Calculated properties

Compound	Case	Functional	Remark	Lower transverse-mode frequency of sulfur in the rigid-lattice approximation [cm⁻¹]	Higher of the two S vibrational frequencies perpendicular to the path (host atoms fixed) [cm⁻¹]
S penetration TS at RuAl(100) (Al-terminated)	1.4 S atoms/nm², between its most stable site up to 2.15 Å deep and that 2.15 to 4.3 Å deep	rev-vdW-DF2	the saddle leads to a state with a displaced host atom	347	440